## clean, distorted cubic TaN(100) surface, O atom (bonded to C; one of 2 alike) of intact adsorbed dicobalt hexacarbonyl tert-butylacetylene, adsorption density 0.65 nm⁻²
r2SCAN on r2SCAN+rVV10 geometries results
remark: the thin slab distorts; the surface is metastable, as it has a lower form; a lower magnetic state wasn't used; partly dissociated, with a bond stretched by over 18%; a charge-transfer final state, so the main line may lie higher
q$_{Bader}$(O) with the core hole (hole charge included): -0.73 e
Bader electrons gained by the adsorbate upon core-hole creation (overestimates the charge transfer): 0.78

## dimerized Ge(100) (2×1) fully covered by OH/H pairs, one per dimer, with the OH groups in line along one side of the row, surface O atom (bonded to H and Ge, and to In of the adsorbate; 0.1 Å below the adsorbate-free surface's top heavy atom) beside the adsorbed product of the step O-H* + InMe3 → O-InMe2* + CH4, adsorption density 0.78 nm⁻²
r2SCAN on r2SCAN+rVV10 geometries results
remark: the product may have lower forms
ground-state q$_{Bader}$(O): -1.27 e
q$_{Bader}$(O) with the core hole (hole charge included): -0.81 e

## m-HfO$_{2}$, Ca–vacancy defect pair (Ca$_\text{Hf}$–v$_\text{O}$), charge state 0, at the O site coordinated by 3 Hf at 2.04–2.14 Å
r2SCAN meta-GGA results
2-atom average QTAIM charge for the higher-valued of 2 kinds of O site 3.1 Å from the defect centre: -1.31 e
atoms-in-molecules (AIM) charge of one hafnium atom 3.2 Å from the defect's center: 2.60 e
⟨q$_{Bader}$⟩ over 2 O atoms at 3.2 Å from the defect centre: -1.35 e
atoms-in-molecules (AIM) charge of one oxygen atom 3.3 Å from the defect's center: -1.36 e
atoms-in-molecules (AIM) charge of one hafnium atom 3.7 Å from the defect's center: 2.65 e
atoms-in-molecules (AIM) charge of one oxygen atom 4.1 Å from the defect's center: -1.36 e

## MgO (Fm-3m), B on Mg's site next to Ti on Mg's site, charge +3, atom: O with 1 Ti at 1.92 Å and 4 Mg at 2.07 to 2.20 Å, 1.9 Å from the defect
r2SCAN meta-GGA results
O Bader charge q (ground state): -1.44 e
O Bader charge variation ΔQ with respect to the perfect lattice: 0.23 e

## bare hexagonal La2O3(0001), surface O atom (bonded to 3 La, and to Hf of the adsorbate; 0.2 Å above the adsorbate-free surface's top heavy atom) beside intact adsorbed Hf(NMe2)4, coverage 0.83 per nm²
r2SCAN on r2SCAN+rVV10 geometries results
remark: a little less sure, as it converged slowly
q$_{Bader}$(O) with the core hole (hole charge included): -0.85 e

## zircon (ZrSiO$_{4}$), Y–H defect pair (Y$_\text{Zr}$–H$_\text{i}$), charge 0, atom: O with 1 H at 0.99 Å, 1 Si at 1.70 Å, 1 Zr at 2.33 Å and 1 Y at 2.52 Å, 1.0 Å from the defect
r2SCAN meta-GGA results
O Bader charge q (ground state): -1.50 e
O Bader charge variation ΔQ with respect to the perfect lattice: -0.02 e

## clean InP(110), O atom (bonded to 2 H, and to In of the surface) of intact adsorbed H2O, adsorption density 0.68 nm⁻²
r2SCAN on r2SCAN+rVV10 geometries results
ground-state q$_{Bader}$(O): -1.31 e
q$_{Bader}$(O) with the core hole (hole charge included): -0.87 e
Bader electrons gained by the adsorbate upon core-hole creation (overestimates the charge transfer): 0.34

## hydroxylated β-Ga$_{2}$O$_{3}$(010) at a terminal OH coverage of 5.8 nm⁻² and a bridging OH coverage of 5.8 nm⁻², O atom (in HOZn; bonded to H and Zn, and to Ga of the surface; accepting an H bond from O) of the adsorbed product of the step O-ZnEt* + H2O → O-Zn(OH)* + C2H6 (earlier: ZnEt2 binds at O-H and loses Et as C2H6), adsorption density 0.73 nm⁻²
r2SCAN on r2SCAN+rVV10 geometries results
remark: the product may have lower forms
ground-state q$_{Bader}$(O): -1.27 e
q$_{Bader}$(O) with the core hole (hole charge included): -0.80 e
Bader electrons gained by the adsorbate upon core-hole creation (overestimates the charge transfer): 0.29